Task: estimate the rev-vdW-DF2//r2SCAN+rVV10 result for the reaction MoCl5 → MoCl4* + Cl* at a full inhibitor layer of butylamine (bound by BuNH2 → C4H10N* + ½ H2; 6.1 per nm²), less one molecule per cell, on clean W(110) surface (1.48 nm² cell) (remark: not checked against measurements; other bonds change too; the inhibitors move aside, over an unknown barrier).
Answer: reaction energy from the separated reactants to the adsorbed products -3.09 eV

Task: estimate the r²SCAN result for H at an interstitial site in amorphous In-Ga-Zn oxide (In:Ga:Zn = 3:2:1 at. ratio) (charge -1, with H bonded to In at 1.78 Å, In at 2.17 Å, and 2.21 Å from the nearest O) (remark: a learned potential made the glass; this method's wavenumbers just missed their lab check).
Answer: highest hydrogen mode frequency, harmonic 1602 cm⁻¹ and H Bader charge -0.40 e

Task: estimate the r²SCAN result for a N_O center in bixbyite indium oxide (charge -1) (remark: such values missed their lab check, which had only other elements).
Answer: In 3d ΔBE (initial state, defective minus perfect crystal, 3-atom average at 2.1 Å from the defect center) -0.59 eV and initial-state In 3d core-level binding energy shift relative to the pristine crystal for an atom 2.2 Å from the defect center -0.60 eV

Q: What does transition-state theory on ωB97M-V//PBE0-D3(BJ) give for the gas-phase reaction AlH2Et → AlH + C2H6 (remark: not checked against measurements)?
A: The decadic logarithm of k∞ in s⁻¹ at a temperature of 200 °C is -15.6, the decadic logarithm of k∞ in s⁻¹ at a temperature of 300 °C is -10.6 and the decadic logarithm of k∞ in s⁻¹ at a temperature of 400 °C is -7.2.

Q: What does HISS give for a-InGaZnO (In:Ga:Zn = 5:1:3) with one O atom replaced by F (mean over sites) (remark: a learned potential made the glass; not checked against measurements; the sites that gave a value needn't be typical)?
A: The energy change on filling the oxygen vacancy from ½F2 (charge 0 before and +1 after, Fermi level at the conduction band edge, negative if favourable) is -4.80 eV and the energy change on filling the oxygen vacancy from ½F2 (charge +2 before and +1 after, Fermi level at the conduction band edge, negative if favourable) is -4.88 eV.

Q: What does LDA give for wurtzite AlN with Sc on 41.7% of the cation sites ((0001) film at 0% biaxial strain, one quasi-random Al28Sc20N48 cell, uniform polarization reversal through the layered hexagonal structure) (remark: the same calculation in r2SCAN+rVV10 missed its lab check; real films switch at far lower fields)?
A: The intrinsic coercive field from max. dE/dP along the path, forward switching is 12.2 MV/cm and the backward intrinsic coercive field (maximum-slope estimate from the switching path) is 12.4 MV/cm.

Task: estimate the transition-state theory on rev-vdW-DF2//r2SCAN+rVV10 result for the reaction O-Hf(C5H5)2Cl* + H2O → O-Hf(C5H5)2(OH)* + HCl (co-reactant's ligand exchange; following O-H* + HfCp2Cl2 → O-Hf(C5H5)2Cl* + HCl; the grafted Hf is bonded to one O of the surface) on alpha-cristobalite SiO2 (101) surface, single silanol coverage 4.9 /nm² (1.63 nm² cell) (remark: r2SCAN+rVV10 missed its lab check on barriers; a higher saddle may lie on the way; the products lie above the transition state).
Answer: base-10 logarithm of the per-site rate (s⁻¹, per free site) of barrier crossing from the gas at 1 Torr and 100 °C -2.7, base-10 logarithm of the per-site rate (s⁻¹, per free site) of barrier crossing from the gas at 1 Torr and 200 °C -1.8, base-10 logarithm of the per-site rate (s⁻¹, per free site) of barrier crossing from the gas at 1 Torr and 300 °C -1.2, base-10 logarithm of the per-site rate (s⁻¹, per free site) of barrier crossing from the gas at 1 Torr and 400 °C -0.7, log10 k (s⁻¹) for barrier crossing from the adsorbed state, 100 °C 0.3 and log10 k (s⁻¹) for barrier crossing from the adsorbed state, 200 °C 2.9

Q: What does PBEsol on HSE06 geometries give for the (Vac_N + O_N) complex in sinoite (disilicon dinitride oxide) (charge +1, spin 1/2, about C1 symmetry, nucleus: Si with 1 O at 1.62 Å and 3 N at 1.71 to 1.73 Å, 3.0 Å from the atom with the most spin) (remark: this charge is never the stable one; the isotropic part lacks core polarization)?
A: The A_iso(²⁹Si) is -20.2 MHz and the anisotropic part b of the silicon-29 hyperfine interaction (where A∥ = a + 2b) is -1.55 MHz.

Task: estimate the PBE0-D3(BJ)//ωB97X-D3(BJ) result for the gas-phase dissociative ionization e⁻ + InCl3(OMe2) → InCl2(OMe2) + Cl⁺ + 2 e⁻ (remark: not checked against measurements).
Answer: 0 K thermochemical threshold energy 16.86 eV

Q: What does HSE06//r2SCAN+rVV10 give for fluorinated monoclinic ZrO2(001), with 7.5 bridging F per nm², after adsorbing 7.5 HF per nm² (1.07 nm² cell) (remark: a rebuilt layer, which a real surface needn't reach)?
A: The change in vacuum level on surface modification, aligned to the potential in the slab interior is -0.19 eV.

Task: estimate the r²SCAN result for molecular N2 trapped interstitially in an amorphous In/Ga/Zn oxide, In:Ga:Zn = 5:1:6 (at a site beside a void where it rests at charge 0 as an N2 molecule, with N bonded to no metal, and N bonded to Zn at 2.32 Å, Fermi level at the conduction band minimum, against N2 gas) (remark: a learned potential made the glass; not checked against measurements; without dispersion; one site in one model).
Answer: formation energy of the defect in the 0 charge state 1.18 eV

Q: What does r²SCAN give for Cu at the Σ9 (221)[1-10] symmetric tilt grain boundary in fcc Ir (one solute atom per 0.89 nm²) (remark: only its sign was checked against measurements)?
A: The Rice-Wang strengthening energy per solute atom (positive = strengthening, negative = embrittling), solute in its most stable site on either fracture surface is -0.60 eV and the change in ideal work of separation per area, solute in its most stable free-surface site on either side is -0.11 J m-2.